* Cu₄Ni₃Rh [#139]: r²SCAN N(E) within ~0.2 eV of E_F 1.147 states/eV per atom, near-E_F spin polarization -71.27 %, largest local magnetic moment (spin contribution) 0.714 μ_B
* CuNi [#221]: MS-B86bl N(E) within ~0.2 eV of E_F 1.442 states/eV per atom, mean Fermi velocity ⟨v_F⟩ 2.024 10⁵ m/s, near-E_F spin polarization -58.81 %, largest local magnetic moment (spin contribution) 0.228 μ_B
* Al₃Ag₄ [#107]: WC (remark: doubtful) N(E) within ~0.2 eV of E_F 0.394 states/eV per atom
* CdAg₄Sc₅ [#123]: LDA N(E) within ~0.2 eV of E_F 0.940 states/eV per atom
* Ni₃Pt₄W₂ [#12], uniaxial strain ε = -1.2% along [100]: r²SCAN N(E) within ~0.2 eV of E_F 0.442 states/eV per atom, strain energy per atom 1.831 meV atom⁻¹, σ (uniaxial, tension positive) -3.493 GPa
* GaCoSc₂Ge [#12], uniaxial strain ε = -1.5% along [100]: vdW-DF-cx N(E) within ~0.2 eV of E_F 0.663 states/eV per atom
* MnP-type MoAs [#62], uniaxial strain ε = +0.75% along [010]: r2SCAN+rVV10 N(E) within ~0.2 eV of E_F 0.523 states/eV per atom, strain energy per atom 0.603 meV atom⁻¹, σ (uniaxial, tension positive) 1.405 GPa
* Sc2Ti6N [Fm-3m], +1.5% uniaxial strain along [001]: optB86b-vdW N(E) within ~0.2 eV of E_F 1.294 states/eV per atom
* PtHf₃ [#223], lattice parameters set to Ti₃Pt values: LAK N(E) within ~0.2 eV of E_F 0.931 states/eV per atom
* Zr6RuIn2 [P-62m]: r²SCAN N(E) within ~0.2 eV of E_F 1.097 states/eV per atom, polycrystalline shear modulus in the Voigt-Reuss-Hill approximation 44.59 GPa, Young's modulus E in the Hill approximation 117.3 GPa, stiffness matrix element C11 164.8 GPa, stiffness matrix element C12 88.87 GPa, stiffness matrix element C13 71.95 GPa
* NiPd₂ [#164]: vdW-DF2 N(E) within ~0.2 eV of E_F 1.498 states/eV per atom, mean Fermi velocity ⟨v_F⟩ 2.490 10⁵ m/s, near-E_F spin polarization -76.97 %, largest local magnetic moment (spin contribution) 0.922 μ_B
* SnCuCo [#107], at 8 gigapascals: r²SCAN N(E) within ~0.2 eV of E_F 0.564 states/eV per atom, mean Fermi velocity ⟨v_F⟩ 4.240 10⁵ m/s, near-E_F spin polarization -34.24 %, largest local magnetic moment (spin contribution) 0.938 μ_B
* Pd4FeNi4 [I4/mmm]: HSE N(E) within ~0.2 eV of E_F 0.374 states/eV per atom, near-E_F spin polarization -44.16 %, largest local magnetic moment (spin contribution) 3.644 μ_B
* VMgN₂ [#194], lattice parameters set to MgMoN₂ values: r2SCAN+SOC N(E) within ~0.2 eV of E_F 0.167 states/eV per atom, largest local magnetic moment (spin contribution) 0.978 μ_B, maximum magnitude of the site-projected orbital moment 0.006 μ_B
* OsRuLaSi₂ [#119]: HSE N(E) within ~0.2 eV of E_F 0.312 states/eV per atom, polycrystalline shear modulus in the Voigt-Reuss-Hill approximation 91.09 GPa, Young's modulus E in the Hill approximation 223.4 GPa, stiffness matrix element C11 294.4 GPa, stiffness matrix element C12 116.6 GPa, stiffness matrix element C13 69.35 GPa
* ZrNi3Ge2Si2 [Pm]: GGA-PBEsol N(E) within ~0.2 eV of E_F 0.424 states/eV per atom, polycrystalline shear modulus in the Voigt-Reuss-Hill approximation 49.29 GPa, Young's modulus E in the Hill approximation 132.2 GPa, Poisson's ratio from the Hill-averaged bulk and shear moduli 0.341, aggregate compressional wave velocity V_P 5.397 km s⁻¹, shear sound speed (polycrystalline) 2.652 km s⁻¹